Computed values

Formula, Space group, Functional, Lightness (L*), a*, b* (CIELAB color), C* value in CIELAB color space
La2Zn6Si3, P-62m, DFT (r2SCAN), 82, -4, 2, 4
yttrium indium silicide Y₂InSi, P2₁/m, DFT (r2SCAN), 71, -2, 0.00, 2
Ca4Ni2RhC5, C2/m, DFT (r2SCAN), 68, 2, 5, 5
Ta-Cr-Mn compound Ta₄CrMn, P4/mmm, DFT (r2SCAN), 81, 0.00, -1, 1
barium lanthanum rhodium nitride BaLaRh₂N₂, P4̄m2, DFT (r2SCAN), 73, -8, 0.00, 8
V4W4Mo3, I4/mmm, DFT (r2SCAN), 80, 2, 0.00, 2
Ti-Nb-In compound Ti₃NbIn₂, Cmmm, DFT (r2SCAN), 79, 2, 4, 4
manganese tetraboride (MnB₄), Immm, DFT (r2SCAN), 70, 0.00, -3, 3
Mg-Pt-Bi compound Mg₈PtBi₂, C2/m, DFT (r2SCAN), 80, -2, -4, 5
Ba-Pd-Al-Sn compound Ba₂Pd₆AlSn, C2/m, DFT (r2SCAN), 77, -1, -2, 2
Y3Pd4Ge4, Immm, DFT (r2SCAN), 73, 1, 0.00, 1
tantalum ruthenium boride Ta₃RuB₇, Cmcm, DFT (r2SCAN), 83, -1, 6, 6
yttrium magnesium silicide YMgSi₃, Cmcm, DFT (r2SCAN), 80, 2, 8, 8
Ca-Ni-Cu-Al compound Ca₃Ni₆Cu₂Al, R3̄m, DFT (r2SCAN), 81, 1, 7, 7
Mg8PdAu2, C2/m, DFT (r2SCAN), 90, -3, 3, 4
scandium magnesium zirconium carbide Sc₂MgZrC, P4/mmm, DFT (r2SCAN), 76, -6, 4, 7
Sc-Mg-Pd compound ScMgPd₂, P4/mmm, DFT (r2SCAN), 78, -1, 16, 16
Ti-Cr-Mn-Al compound TiCrMnAl, F4̄3m, DFT (r2SCAN), 78, 1, 3, 3
MgZr, P-3m1, DFT (r2SCAN), 82, 6, 0.00, 6
Y-Pd-Pt compound Y₅Pd₄Pt, P4/mmm, DFT (r2SCAN), 75, 4, 16, 17
Sc₃TiC₂S₂, P3m1, DFT (r2SCAN), 70, 0.00, 1, 1
barium rhodium silicide BaRhSi₃, I4mm, DFT (r2SCAN), 76, 4, 8, 9
Mg-Au compound MgAu₅, C2/m, DFT (r2SCAN), 85, 6, 18, 19
YSe₂S, Cmcm, r2SCAN+rVV10, 86, -5, 17, 18